At the DFT-PBE level, the neutral Zn vacancy (V_{Zn}) (site 2 of 5) in monoclinic Zn5S2Te3 [No. 8] (30-atom cell) (remark: doubtful) shows a net spin moment of the cell of 0.000 μB.

According to PW91, a neutral Al self-interstitial (Al_{i}) in monoclinic GaAl3B2N6 [No. 8] (36-atom cell) has a net spin moment of the cell of 1 μB and a largest spin moment on one atom of 0.078 μB.

According to DFT-r2SCAN, neutral antisite Zn on the Sc sublattice (Zn_{Sc}) (site 1 of 2) in rhombohedral Sc2ZnGeO6 [No. 146] (40-atom cell) has a net spin moment of the cell of 1 μB and a largest spin moment on one atom of 0.133 μB.

At the SCAN level, Al replacing Si (Al_{Si}) in rhombohedral Ge3Si3N8 [No. 146] (1 in 6) (remark: doubtful) shows a net spin moment of the cell of 0.001 μB and a largest spin moment on one atom of 0.000 μB.

According to DFT-r2SCAN, the neutral Zn vacancy (V_{Zn}) in Zn2SiO4 phase II (28-atom cell) has a net spin moment of the cell of 2 μB and a largest spin moment on one atom of 0.204 μB.

At the DFT-PBE level, a neutral N vacancy (site 2 of 8) in SnGe3Si2N8 [Pm] (28-atom cell) shows a net spin moment of the cell of 0.959 μB and a largest spin moment on one atom of 0.526 μB.

At the DFT-PBE level, the neutral Br vacancy (V_{Br}) in orthorhombic Cs5Cl3Br2 [No. 65] (30-atom cell) (remark: doubtful) shows a net spin moment of the cell of 0.000 μB and a largest spin moment on one atom of 0.000 μB.

At the DFT-PBEsol level, the neutral Al vacancy (V_{Al}) (site 4 of 4) in monoclinic InGaAl2N4 [No. 8] (32-atom cell) (remark: doubtful: the moment doesn't fit the electron count, so bands are partly filled on this k-mesh) shows a net spin moment of the cell of 2.472 μB and a largest spin moment on one atom of 0.476 μB.

At the PBE+D3(BJ) level, the neutral I vacancy (V_{I}) in rhombohedral PI3 [No. 148] (32-atom cell) shows a net spin moment of the cell of 0.999 μB and a largest spin moment on one atom of 0.330 μB.

At the DFT (LDA) level, a substitutional Au atom (Au_{Ni}) in Ni (1 in 27) (remark: doubtful) shows a net spin moment of the cell of 16.2 μB.

At the DFT-PBEsol level, Mg replacing Li (Mg_{Li}) in rhombohedral NaLiTa2O6 [No. 146] (1 in 4) (remark: doubtful) shows a net spin moment of the cell of 0.248 μB and a largest spin moment on one atom of 0.054 μB.

At the PBEsol+U level, P substituting for O in geikielite (MgTiO3) [R-3] (16.7% P) shows a net spin moment of the cell of 1 μB and a largest spin moment on one atom of 0.343 μB.

According to DFT-PBE, Si replacing N (Si_{N}) (next to 2 Ge and 1 Sn) in hexagonal Sn3Ge3N8 [No. 174] (6.25% Si) has a net spin moment of the cell of 0.926 μB and a largest spin moment on one atom of 0.200 μB.

According to DFT-PBE, Al replacing Ge (Al_{Ge}) in tetragonal GeSi2N4 [No. 122] (1 in 4) has a net spin moment of the cell of 1 μB and a largest spin moment on one atom of 0.059 μB.

At the DFT-PBEsol level, Hg substituting for Na in NaLaO2 [R-3m] (1 in 7) (remark: doubtful) shows a net spin moment of the cell of 0.484 μB and a largest spin moment on one atom of 0.128 μB.

At the DFT-PBEsol level, the neutral N vacancy (V_{N}) in a sheet of Al2BN3 (24-atom cell) shows a net spin moment of the cell of 1 μB and a largest spin moment on one atom of 0.072 μB.

According to PBE+D3, the neutral Ga vacancy (V_{Ga}) (next to 1 Ga, 2 S and 1 Se) in a sheet of Ga2SeS (36-atom cell) has a net spin moment of the cell of 0.985 μB and a largest spin moment on one atom of 0.238 μB.

At the DFT-PBE level, neutral antisite Cu on the Nb sublattice (Cu_{Nb}) in sulvanite-type Cu3NbS4 (32-atom cell) shows a net spin moment of the cell of 2 μB and a largest spin moment on one atom of 0.256 μB.

According to revPBE+D3(BJ), Hg substituting for In in wurtzite InN [P63mc] (1 in 18) (remark: doubtful: the moment doesn't fit the electron count, so bands are partly filled on this k-mesh) has a net spin moment of the cell of 0.845 μB and a largest spin moment on one atom of 0.158 μB.

According to HSE03, Pb replacing In (Pb_{In}) in trigonal InGaPAs [No. 156] (1 in 9) (remark: doubtful) has a net spin moment of the cell of 1 μB.

At the DFT-PBEsol level, Fe replacing Zn (Fe_{Zn}) (site 1 of 5) in trigonal CdZn5O6 [No. 156] (1 in 15) (remark: doubtful: the moment doesn't fit the electron count, so bands are partly filled on this k-mesh) shows a net spin moment of the cell of 4.6 μB and a largest spin moment on one atom of 3.848 μB.

According to optB88-vdW, N replacing O (N_{O}) (site 5 of 5) in tetragonal Ba4Zr2HfTiO12 [No. 107] (4.17% N) has a net spin moment of the cell of 1 μB and a largest spin moment on one atom of 0.736 μB.

At the r2SCAN+D4 level, I substituting for Se (site 1 of 3) in Bi2TeSe [P3m1] (1 in 9) (remark: doubtful: the moment doesn't fit the electron count, so bands are partly filled on this k-mesh) shows a net spin moment of the cell of 0.778 μB and a largest spin moment on one atom of 0.069 μB.

According to DFT-HSE06, Ge substituting for N (site 1 of 4) in YGa3N4 [P3m1] (25% Ge) (remark: doubtful: the k-mesh, or the interpolation on it, may be too coarse) has a net spin moment of the cell of 0.040 μB and a largest spin moment on one atom of 0.034 μB.

At the DFT (LDA) level, N replacing O (N_{O}) (next to 2 Zr) in orthorhombic Pb2ZrTiO6 [No. 38] (16.7% N) shows a net spin moment of the cell of 0.927 μB and a largest spin moment on one atom of 0.600 μB.

According to HSEsol, Bi replacing Hf (Bi_{Hf}) in a sheet of HfSSe (14.3% Bi) (remark: doubtful) has a net spin moment of the cell of 0.000 μB and a largest spin moment on one atom of 0.000 μB.

According to DFT-r2SCAN, Al replacing Zn (Al_{Zn}) (site 1 of 2) in hexagonal CdZn2Te3 [No. 186] (1 in 12) (remark: doubtful) has a net spin moment of the cell of 0.111 μB and a largest spin moment on one atom of 0.027 μB.

At the PBE+D4 level, a neutral Zn vacancy (site 3 of 3) in MgZn3O4 [P3m1] (32-atom cell) (remark: doubtful: the moment doesn't fit the electron count, so bands are partly filled on this k-mesh) shows a net spin moment of the cell of 1.74 μB and a largest spin moment on one atom of 0.320 μB.

At the PBE+D3(BJ) level, Mg replacing Al (Mg_{Al}) in hexagonal InAlO3 [No. 194] (1 in 6) shows a net spin moment of the cell of 0.987 μB and a largest spin moment on one atom of 0.123 μB.

According to HSEsol, O replacing As (O_{As}) (next to 4 Al) in trigonal GaAlAsSb [No. 156] (25% O) (remark: doubtful) has a net spin moment of the cell of 0.121 μB and a largest spin moment on one atom of 0.016 μB.

According to DFT-r2SCAN, the neutral Sb vacancy (V_{Sb}) in rhombohedral NiFeSb [No. 160] (24-atom cell) (remark: doubtful) has a net spin moment of the cell of 0.026 μB and a largest spin moment on one atom of 3.295 μB.

According to DFT-r2SCAN, vanadium replacing Mo (site 1 of 2) in tetragonal AgBiMo2O8 [No. 82] (1 in 4) has a net spin moment of the cell of 1 μB and a largest spin moment on one atom of 0.238 μB.